First-principles data

crystal & system & theory & remark & leading-edge position of the O K-edge XAS at σ$_{abs}$ = 0.25 Mb [eV] & E$_{centroid}$ (O K-edge XAS, 528–548 eV) [eV] & 1st peak energy in O K-XANES (of 3 peaks) [eV] & O K-edge absorption peak energy (2nd of 3 peaks) [eV] & O K-edge photoabsorption peak location (no. 3 of 3) [eV] \\
\hline
InGaZnO$_4$ in the amorphous state & O atom (of a hydroxyl; neighbours In at 2.18 Å (which has 5 O), In at 2.23 Å (6 O), In at 2.52 Å (6 O); H at 0.970 Å; 0.97 Å from the defect) at interstitial H (charge +1; as a hydroxyl; nearest metals In at 2.6 Å, In at 2.6 Å, In at 2.8 Å, Ga at 3.3 Å and In at 3.3 Å), spectrum broadened by 1 eV, photon energies calibrated using the experimental ZnO peak & LAK with a full core hole on r²SCAN geometries & such values missed their lab check; a learned potential made the glass & 533.23 & 539.06 & 535.2 & 539.8 & 546.5 \\